First-principles data

MgBeSiO$_4$ [Cmcm] by r2SCAN meta-GGA -> enthalpy of formation -3.0 eV per atom
Ti$_3$TaN$_4$ [Pm$\bar{3}$m] by GGA-PBEsol -> shear modulus 196 GPa, Young's modulus (Y) 488 GPa